DFT results

[rev-vdW-DF2] interstitial F in the subsurface region of the Si/Ti-terminated C54 TiSi2(131) surface, axes a < b < c, 1.4 F atoms/nm², most stable site at most 2.15 Å below the surface (remark: a host atom moved far off its site; metastable, as a structure with a displaced host atom lies lower): z(F) − z(top atoms of clean surface) = -0.90 angstrom, nearest F–Si separation = 1.97 angstrom, nearest F–Ti separation = 2.04 angstrom, net charge on fluorine (Bader partitioning) = -0.87 e
[ωB97X-D3(BJ)] product complex of the gas-phase ligand exchange Rh(C2H4)2(acac) + SiH2Cl2 → Rh(C2H4)2Cl + SiH2ClOC(CH3)(CHC(CH3)(O)), singlet; acac: acetylacetonate: ΔS(298 K, 1 bar) relative to separated reactants = -167.5 J/(mol K), length of the additional Rh-Cl bond between the two reactants = 2.45 angstrom, Rh-Cl MBO (additional reactant–reactant bond) = 0.43, net Hirshfeld charge on the first reactant moiety = 0.27 e
[rev-vdW-DF2] NH2/H-terminated AlN(10-10) (one NH2 on each surface Al, one H on each surface N), band of the Hf-N stretch of NH bonded to Al and Hf (mixed with the Hf-N stretch of NH2 bonded to Hf; one mode per cell) at the reacting site before the step N-H* + N-Hf(NH2)3* → (N)2Hf(NH2)2* + NH3 (earlier: HfCl4 binds at N-H and loses Cl as HCl, then NH3 replaces the grafted group's Cl with NH2, releasing HCl (three times)), A_cell = 0.9 nm² (remark: not checked against measurements; less sure, as it couples to atoms that were held): per-cell infrared absorption intensity for light polarized normal to the surface = 0.9 km/mol
[HSE] beta-Ga2O3, defect pair of a N-for-O substitution and the Ga self-interstitial, charge +1, spin 1/2, on the O site with 3 Ga at a mean 1.87 Å, about Cs symmetry, nucleus: O with 4 Ga at 1.95 to 2.06 Å, 1.95 Å from the atom with the most spin, mean of 2 alike (remark: this charge is never the stable one): smallest-magnitude principal value of the ¹⁷O hyperfine tensor = -66.8 MHz, ¹⁷O A-tensor eigenvalue of intermediate magnitude = -66.9 MHz, principal component of A(¹⁷O) with the largest absolute value = -101 MHz, A_iso^core(¹⁷O) = 8.26 MHz
[r²SCAN+rVV10] initially clean Nb(110) after adsorption of 3.3 I atoms per nm², A = 0.92 nm² per surface cell: ⟨q_Bader⟩, added I, CN_Nb = 3 = -0.60 e, average I–Nb distance for added I with 3 bonded Nb neighbours = 2.955 angstrom
[r²SCAN] diffusion of the interstitial C along the coincidence interface of NiAl(110) with Ta-terminated WC-type TaN(0001), domain-matched at 13:20 surface unit cells, 16.1° twist, TaN carrying strains of 1.5% and -0.6% (remark: this method missed its lab check; an idealized interface): E_seg relative to the same defect in bulk NiAl (negative = bound) = -3.01 eV
[B2GP-PLYP-D3(BJ)//ωB97X-D3(BJ)] gas-phase dissociative electron attachment e⁻ + P(NH2)(OtBu)2 → P(NH2)(OtBu)⁻ + OtBu (remark: not checked against measurements): 0 K thermochemical limit for the reaction = 3.43 eV
[r²SCAN] amorphous InZnO_x (In/Zn = 1/5), Zn atom (bonded to 4 O; 2.99 Å from the defect) at interstitial H (charge -1; as H on metal; nearest metals In at 1.8 Å, Zn at 1.8 Å, Zn at 2.8 Å, Zn at 2.9 Å and Zn at 3.0 Å) (remark: such values missed their lab check; a learned potential made the glass; usually not the lowest form at this charge): ⁶⁷Zn C_Q = 18.9 MHz, electric field gradient asymmetry parameter = 0.56
[r²SCAN on HSE06 geometries] MgO, defect pair of a Ga-for-Mg substitution and a Mg-site vacancy, charge +2, spin 3/2, about C2v symmetry, nucleus: O with 5 Mg at 2.09 to 2.20 Å, 2.97 Å from the atom with the most spin, mean of 2 alike: ¹⁷O CQ = -7.46 MHz, local spin population from Voronoi analysis = 0.473 electrons
[r²SCAN with half a core hole] low-density amorphous structure of InGaZnO4 at 5.53 grams per cubic centimetre, O atom (neighbours Ga at 1.94 Å (which has 5 O), In at 2.08 Å (4 O), In at 2.19 Å (6 O); 3.5 Å from the defect) at an O vacancy (charge 0; the missing O was bonded to 2 In and 2 Ga; nearest metals Ga at 1.7 Å, In at 1.8 Å, In at 2.4 Å, Ga at 2.5 Å and In at 3.3 Å), smeared by 1 eV, energy axis anchored to the peak position measured for ZnO (remark: such values missed their lab check; a learned potential made the glass): oxygen K-edge photoabsorption onset (defined by σ reaching 0.25 Mb) = 531.21 eV, O K-edge XAS centroid (528–548 eV) = 538.51 eV, position of the 1st of 3 absorption peaks at the O K edge = 534.5 eV, photon energy of O K-edge absorption peak 2 of 3 = 539.0 eV, position of the 3rd of 3 oxygen K-edge X-ray absorption peaks = 545.9 eV
[r²SCAN] 4H-SiC, defect pair of a Mg-for-Si substitution and a vanadium-for-Si substitution, 4H polytype, charge +1, Cs symmetry, local vibrational mode: the highest of 4, mostly of atoms other than the defect's Mg, in a phonon gap (remark: its lab check passed, but had no case like this): ²⁴Mg → ²⁶Mg isotope shift of the harmonic frequency (defect Mg atom substituted) = -1.7 cm⁻¹
[HSE] GaP, defect pair of an O-for-P substitution and a Ga-site vacancy, charge -1, spin 1/2, about C1 symmetry, nucleus: Ga with 4 P at 2.33 to 2.38 Å, 2.33 Å from the atom with the most spin (remark: the isotropic part lacks core polarization): ⁶⁹Ga isotropic hyperfine coupling = -40.2 MHz, dipolar hyperfine coupling T(⁶⁹Ga) (A∥ = A_iso + 2T) = 2.10 MHz
[r²SCAN] HfO2 (Pca2_1), defect pair of a Sr-for-Hf substitution and a Ta-for-Hf substitution, lowest formation energy configuration for each q (remark: the supercell may bias an open shell's anisotropy; not checked against measurements): P_min (q = -2, EF at VBM), lowest principal value of the elastic dipole tensor Pij (P > 0 for expansion) = 12.4 eV, elastic dipole tensor, middle principal component, q = -2, EF at VBM, positive if the defect expands the lattice = 20.6 eV, highest principal component of the elastic dipole tensor, P_max (charge state -2, Fermi level at the valence band maximum, positive for expansion of the host) = 25.2 eV
[RPBE//r²SCAN+rVV10] initially bare Au(111), after adsorbing 4.6 Cl per nm², reaction HCl(g) → Cl(surface) + 1/2 H2(g), 0.87 nm² cell (remark: r2SCAN+rVV10 missed its lab check): cumulative average reaction energy up to this coverage, starting from zero = 0.39 eV
[r²SCAN] amorphous multicomponent oxide with In, Ga and Zn cations in a mole ratio of 3:1:1, O atom (bonded to 2 In and 1 Ga; 3.26 Å from the defect) at an O vacancy with one H 3.9 Å away (charge -1; as H on metal; the missing O was bonded to 2 In and 1 Zn; the metals nearest to the vacant site are Ga at 1.1 Å, Zn at 1.8 Å, Zn at 2.0 Å, In at 3.3 Å and Zn at 3.4 Å) (remark: not checked against measurements; a learned potential made the glass; it may ionize in a larger cell; metals trap two of the electrons, and in HSE06 such forms are almost never as stable as charge +1; without the cell's charged background, about 0.2 eV higher per unit of positive charge; with the core hole its sign may differ): initial-state O 1s core-level binding energy shift relative to the O average in the defect-free film = -0.09 eV, ΔEB(O 1s, initial state) with respect to the same site in the defect-free cell = -0.38 eV
[DD-r²SCAN] GaN, interstitial Ta, total magnetization (μB): 0 for q = +5, 1 for q = +4 (remark: the same atoms are lower as another defect; an unsure charge correction): offset ΔQ of the potential energy curve minima for charge states +5 and +4 = 2.74 amu^½ Å, maximum displacement of any atom between the q = +5 and q = +4 geometries = 0.16 angstrom
[rev-vdW-DF2] Nb in place of one Ni atom 5.0 Å below the Ni/Si-terminated NiSi(010) surface, axes b < a < c (remark: this method missed its lab check on pure metals): formation energy of substitutional Nb on the Ni site, referenced to solid Nb and ferromagnetic solid Ni = 1.97 eV
[HSE] O vacancy with 2 N in place of 2 O beside it near the interface of amorphous Al2O3 on ZnO(11-20), 0.5 angstroms inside the Al2O3 (amorphous) from interface 1 (remark: one site in one model; the glass itself may hold the carrier; a nearby site is lower; a lower state of another sort isn't counted; this method missed its lab check): (+2/+1) charge transition level above the VBM of ZnO = 0.31 eV
[r²SCAN with half a core hole] amorphous multicomponent oxide with In, Ga and Zn cations in a mole ratio of 2:2:1, O atom (neighbours Ga at 1.89 Å (which has 4 O), Zn at 2.00 Å (4 O), Ga at 2.03 Å (5 O), In at 2.24 Å (6 O)), quenched sample no. 7, free of defects, convolved with a 1 eV broadening function, energies calibrated on the observed peak of ZnO (remark: such values missed their lab check; a learned potential made the glass): oxygen K-edge photoabsorption onset (defined by σ reaching 0.25 Mb) = 532.72 eV, O K-edge XAS centroid (528–548 eV) = 538.90 eV, position of the 1st of 3 absorption peaks at the O K edge = 536.0 eV, photon energy of O K-edge absorption peak 2 of 3 = 538.4 eV, position of the 3rd of 3 oxygen K-edge X-ray absorption peaks = 542.5 eV
[r²SCAN-D4//ωB97X-D3(BJ)] product complex of the gas-phase abstraction MoHCp(CO)3 + O → MoCp(CO)3 + OH, in the S = 1 spin state (remark: not checked against measurements): relative enthalpy ΔH at 298 K (isolated reactants taken as zero) = -284.1 kJ mol⁻¹
[HSE06 (partly with r²SCAN force constants) + T-matrix and Boltzmann transport] ZnO, B-for-O substitution, q = +3, B relaxed off-site to a vacancy–interstitial-like geometry, no electron–phonon scattering, defect density 1e20 cm⁻³, isotropic average (remark: the same calculation in r2SCAN missed its lab check on dopants that give free carriers; from a small supercell, whose images affect the defect strongly; the force constants are rough): κ_lat at 300 K with the defects modeled as pure mass disorder = 54.0 W/(m·K)
[GGA-PBEsol] Rh (Fm-3m), Cu impurity on the (111) surface, surface: vicinal (332) (unreconstructed), step: B (close-packed, triangular microfacet), terrace width: 12.3 Å, line density: 1 Cu/8.0 Å of step, site: substitutional Cu_Rh in the step edge: height relative to the unrelaxed step edge = -0.11 angstrom, lateral offset from the unrelaxed step edge toward the lower terrace = -0.11 angstrom, shortest Cu-Rh interatomic distance = 2.56 angstrom
[r²SCAN+rVV10] atomic Os on a single ZrS2 sheet (1T polytype, isolated adatom): nearest-neighbor S distance at the lowest-energy site = 2.29 angstrom, elevation above the unadsorbed surface's outermost atom at the energetically lowest site = 0.56 angstrom, Bader partial charge at the energetically preferred site = 0.15 e, abs(ms) of the adatom from Hirshfeld partitioning, lowest-energy adsorption site = 1.35 Bohr magnetons
[rev-vdW-DF2//r²SCAN+rVV10] 11.8 F per nm² adsorbed on Ir(111) bearing a (2×2) quarter-monolayer of O in fcc hollows, reaction F(g) → F(surface), A = 1.02 nm² per surface cell (remark: r2SCAN+rVV10 missed its lab check; a rebuilt layer, which a real surface needn't reach; r2SCAN+rVV10's magnetism here may be an artefact): cumulative average reaction energy up to this coverage, starting from zero = -3.31 eV
[r²SCAN+rVV10 on rev-vdW-DF2 geometries] clean Pd(111), ordered monolayer of the thiol C4H10S (R-SH → RS* + ½ H2, R = butyl) (remark: not checked against measurements; r2SCAN+rVV10's magnetism here may be an artefact; a small difference, which magnifies errors): differential reaction energy per molecule from 3.81 to 4.36 molecules/nm² (negative = favorable) = -1.3 eV, differential reaction energy per molecule from 4.36 to 5.09 molecules/nm² (negative = favorable) = -1.2 eV
[HSE] bixbyite In2O3 (Ia-3), defect pair of a Sn-for-In substitution and an O-site vacancy, In site, CN = 6 (O), d_avg = 2.19 Å, M = 1 μB (q = +2), 0 μB (q = +1) (remark: one charge is never the lowest (negative U); the pair isn't bound at some charges; from an extrapolated curve; such values missed their lab check): Franck–Condon shift dFC in charge state +1, from the geometry of charge state +2 = 0.59 eV, HR factor, q = +1, starting at the q = +2 geometry = 21
[HSE] H_O (one H on an O site) in amorphous SnO2, 3 sites averaged, 2 Sn around the site (remark: a learned potential made the glass; not checked against measurements; in r2SCAN it would probably ionise first at some sites): ΔE‡ of the lowest-barrier hop from H on metal to hydroxyl, defect charge +1 = 0.60 eV, lowest barrier for a single H hop between metal atoms, charge state +1 = 2.06 eV
[ωB97M-V//ωB97X-D3(BJ)] intermediate formed when Rh(CH2CHCH2)3 undergoes gas-phase ligand exchange with Zn(C2H5)2 to yield Rh(CH2CHCH2)2(C2H5) and Zn(CH2CHCH2)(C2H5), multiplicity 1, old and new bonds coexisting, off-pathway (remark: not checked against measurements): relative enthalpy ΔH at 298 K (isolated reactants taken as zero) = 3.7 kJ mol⁻¹
[HSE06-D3(BJ)//r²SCAN+rVV10] (10-14) surface of MnCl2, reaction MnI* + Cl* → Mn vacancy + MnClI(g) at a top Mn atom (originally bonded to 5 Cl), A = 1.58 nm² per surface cell (remark: not checked against measurements): desorption energy of the etching product = 3.06 eV
[LAK + Landauer transport] zinc at the Σ11 [1-10](332) symmetrical tilt grain boundary in body-centered cubic molybdenum, substitutional solute on the Mo site, 1.07 atoms nm⁻² (remark: the same calculation in r2SCAN missed its lab check on pure metals' clean boundaries; may not be converged): impurity-induced excess boundary resistance (resistance × area) = -0.090 fΩ m², resistance–area product (RA) = 0.867 fΩ m², average reflection probability R = 50.1 %, ballistic Landauer conductance per unit area = 0.5777 ×10¹⁵ S/m²
[HSE] a Ga vacancy near the interface of SiO2 on the polar faces of Al0.25Ga0.75N, 5.8 Å into the Al0.25Ga0.75N from interface 1, the metal face, (0001), of Al0.25Ga0.75N against SiO2, at a site bonded to 4 N (remark: one site in one model; the defect moves or rebonds away from this site; includes a wider rearrangement of the stack; not converged with the cell's size; an unsure charge correction; this method missed its lab check; includes rebonding): optical (vertical) defect level for charge +4 → +3, referenced to the valence band edge of Al0.25Ga0.75N = 1.05 eV, E_rel (q: +4 → +3, after the vertical transition) = 0.77 eV, optical (vertical) defect level for charge +3 → +4, referenced to the valence band edge of Al0.25Ga0.75N = -0.52 eV, E_rel (q: +3 → +4, after the vertical transition) = 0.80 eV, total mass-weighted displacement, +4/+3 = 15.8 amu^½ Å
[HSE06//r²SCAN+rVV10] I adsorbed on clean Si(100)-p(2×2) with tilted dimers, 13.5 atoms/nm², removal of one surface atom as SiI4(g), A = 1.18 nm² per surface cell (remark: not checked against measurements; a rebuilt layer, which a real surface needn't reach; an upper bound): lowest removal energy found among the sites, with any ligands supplied by the surface = -1.22 eV